DFT results

## CsTa₂₄Si₆Te₂₄ [P4/m, no. 83]
r²SCAN+rVV10 results
share of the equilibrium shape on its main form of face: 69 %
flatness of the equilibrium shape: 1
elongation of the equilibrium shape: 9.55
sphericity of the equilibrium shape: 0.59
formation energy of a 5 nm particle: -0.531 eV per atom

## Ta₁₃C₁₂Sb₂ [P3̄m1, no. 164]
r2SCAN results
share of the equilibrium shape on its main form of face: 96 %
flatness of the equilibrium shape: 47.05
elongation of the equilibrium shape: 1
sphericity of the equilibrium shape: 0.18

## Cs₂PbHf₂O₆ [P2₁/c, no. 14]
r2SCAN results
remark: with most of the surface rearranged
share of the equilibrium shape on its main form of face: 30 %

## FeNi₃ [Cmmm, no. 65]
r2SCAN results
remark: 65% if the elements aren't told apart
share of the equilibrium shape on its main form of face: 34 %